rhombohedral graphite (C) (R-3m, No. 166) by GFN1-xTB (tight binding) -> E − E(diamond structure) 212.2 meV atom⁻¹
hexagonal-diamond Ge (P63/mmc, No. 194), starting from the lonsdaleite prototype by r²SCAN -> E − E(diamond structure) 19.15 meV atom⁻¹